[B3LYP-D4/C-PCM] second transition state in the aqueous cleavage of the Si-O bond of Si(OH)F2-OSi(OH)3 (a cluster model of SiO2) by HF with H3PO4, 3 further explicit waters, etchant at 1 mol/L, its parts already together, associative path; at this point: H transfer: internuclear distance of the scissile Si–O bond to the leaving group = 1.890 angstrom, imaginary frequency magnitude = 447 cm^-1
[B3LYP-D4/C-PCM] intermediate in the aqueous cleavage of the Si-O bond of Si(OH)3-OTi(OH)3 (a cluster model of a silicate of Ti) by H3PO4, 3 further explicit waters, etchant at 1 mol/L, associative path; at this point: adduct: internuclear distance of the scissile Si–O bond to the leaving group = 1.669 angstrom